Computed values

At the DD-RSH-CAM level, sulfur-site hydrogen in sphalerite (zinc sulfide) shows a nearest-neighbour H–Zn distance, charge state +1 of 1.84 Å, a displacement of H from the lattice site in charge state +1 of 0.55 Å, a nearest-neighbour H–Zn distance, charge state -1 of 1.69 Å and a displacement of H from the lattice site in charge state -1 of 1.35 Å.